DFT results

When a Ga atom (bonded to 4 O; 1.70 Å from the defect) at an O vacancy (charge 0; the missing O was bonded to 2 Ga and 1 Zn; nearest metals Ga at 1.6 Å, Zn at 1.6 Å, Ga at 1.7 Å, Zn at 3.1 Å and In at 3.3 Å) in non-crystalline InGaZnO4 is calculated with r2SCAN meta-GGA (remark: such values missed their lab check; a learned potential made the glass; the sign means little, as η is near 1), the quadrupole coupling C_Q of ⁷¹Ga is -17.1 MHz and the field-gradient asymmetry η is 0.98.